Simulation summary

[PBE] Co3Pd [P-6m2]: ħω_p,c = 5.303 eV, (ρλ)_avg over directions = 7.442 10⁻¹⁶ Ω m², resistivity–mean free path product in the basal plane = 7.026 10⁻¹⁶ Ω m², ρλ along the c-axis = 8.443 10⁻¹⁶ Ω m²
[PBEsol] MnPtCoPd [P4mm], on the lattice of MnFeCoPd: ħω_p,c = 5.340 eV, (ρλ)_avg over directions = 6.745 10⁻¹⁶ Ω m², resistivity–mean free path product in the basal plane = 5.933 10⁻¹⁶ Ω m², ρλ along the c-axis = 9.286 10⁻¹⁶ Ω m²
[PBEsol] HfCrC [P3m1]: ħω_p,c = 2.318 eV, (ρλ)_avg over directions = 11.43 10⁻¹⁶ Ω m², resistivity–mean free path product in the basal plane = 9.416 10⁻¹⁶ Ω m², ρλ along the c-axis = 20.00 10⁻¹⁶ Ω m²
[PBE] IrCo2Ag [P4/mmm], in the TaCo2Ag lattice: ħω_p,c = 6.271 eV, (ρλ)_avg over directions = 6.862 10⁻¹⁶ Ω m², resistivity–mean free path product in the basal plane = 7.148 10⁻¹⁶ Ω m², ρλ along the c-axis = 6.354 10⁻¹⁶ Ω m²
[PBEsol] VNb2CN2 [P-6m2], in the TaNb2CN2 lattice (remark: doubtful): ħω_p,c = 1.476 eV
[PBE] FePtPd [P3m1], in the FePtNi lattice: ħω_p,c = 5.433 eV, (ρλ)_avg over directions = 7.029 10⁻¹⁶ Ω m², resistivity–mean free path product in the basal plane = 5.868 10⁻¹⁶ Ω m², ρλ along the c-axis = 11.63 10⁻¹⁶ Ω m²
[PBEsol] Co2NiAg [R3m]: ħω_p,c = 5.420 eV, (ρλ)_avg over directions = 7.407 10⁻¹⁶ Ω m², resistivity–mean free path product in the basal plane = 6.268 10⁻¹⁶ Ω m², ρλ along the c-axis = 11.64 10⁻¹⁶ Ω m²
[PBE] CoPdPt [P3m1], in the CoPdNi lattice: ħω_p,c = 6.032 eV, (ρλ)_avg over directions = 5.816 10⁻¹⁶ Ω m², resistivity–mean free path product in the basal plane = 4.966 10⁻¹⁶ Ω m², ρλ along the c-axis = 8.848 10⁻¹⁶ Ω m²
[PBEsol] NiAgCu2 [R-3m]: ħω_p,c = 5.975 eV, (ρλ)_avg over directions = 8.071 10⁻¹⁶ Ω m², resistivity–mean free path product in the basal plane = 7.266 10⁻¹⁶ Ω m², ρλ along the c-axis = 10.37 10⁻¹⁶ Ω m²
[PBEsol] CoFe [R-3m]: ħω_p,c = 5.618 eV, (ρλ)_avg over directions = 5.922 10⁻¹⁶ Ω m², resistivity–mean free path product in the basal plane = 5.464 10⁻¹⁶ Ω m², ρλ along the c-axis = 7.114 10⁻¹⁶ Ω m²
[PBE] TiNiCoAl [P4mm] (remark: doubtful): ħω_p,c = 3.672 eV
[PBE] HfCrNbN3 [I4mm] (remark: doubtful): ħω_p,c = 2.148 eV, ρλ along the c-axis = 48.62 10⁻¹⁶ Ω m²
[PBE] MnFe2Pd [P-6m2], in the MnFe2Co lattice: ħω_p,c = 3.876 eV, (ρλ)_avg over directions = 5.732 10⁻¹⁶ Ω m², resistivity–mean free path product in the basal plane = 4.765 10⁻¹⁶ Ω m², ρλ along the c-axis = 9.645 10⁻¹⁶ Ω m²
[PBEsol] IrRhNiAl3 [P4mm] (remark: doubtful): ħω_p,c = 4.573 eV, ρλ along the c-axis = 10.66 10⁻¹⁶ Ω m²
[PBE] Co2CuAl [P3m1]: ħω_p,c = 5.089 eV, (ρλ)_avg over directions = 9.461 10⁻¹⁶ Ω m², resistivity–mean free path product in the basal plane = 8.964 10⁻¹⁶ Ω m², ρλ along the c-axis = 10.64 10⁻¹⁶ Ω m²
[PBEsol] TaVC [P3m1] (remark: doubtful): ħω_p,c = 2.727 eV
[PBE] NiPd [R-3m]: ħω_p,c = 5.619 eV, (ρλ)_avg over directions = 6.260 10⁻¹⁶ Ω m², resistivity–mean free path product in the basal plane = 5.824 10⁻¹⁶ Ω m², ρλ along the c-axis = 7.364 10⁻¹⁶ Ω m²
[PBE] Co2NiCu [P-6m2]: ħω_p,c = 5.385 eV, (ρλ)_avg over directions = 7.133 10⁻¹⁶ Ω m², resistivity–mean free path product in the basal plane = 6.280 10⁻¹⁶ Ω m², ρλ along the c-axis = 9.790 10⁻¹⁶ Ω m²
[PBEsol] RhNi2 [P-3m1]: ħω_p,c = 6.317 eV, (ρλ)_avg over directions = 4.619 10⁻¹⁶ Ω m², resistivity–mean free path product in the basal plane = 4.370 10⁻¹⁶ Ω m², ρλ along the c-axis = 5.213 10⁻¹⁶ Ω m²
[PBE] CoPtNi2 [P4mm]: ħω_p,c = 5.170 eV, (ρλ)_avg over directions = 5.926 10⁻¹⁶ Ω m², resistivity–mean free path product in the basal plane = 5.021 10⁻¹⁶ Ω m², ρλ along the c-axis = 9.270 10⁻¹⁶ Ω m²